Simulation summary

Within PBEsol, a single Au adatom on Si(111), with one H on each top Si atom (including any reaction with the surface) (remark: the same calculation in r2SCAN+rVV10 missed its lab check; it reacts with the surface, and a lower structure may well be missing) is found to have an atomic binding energy to the surface, referenced to the atom in vacuum (positive if bound) of 1.50 eV.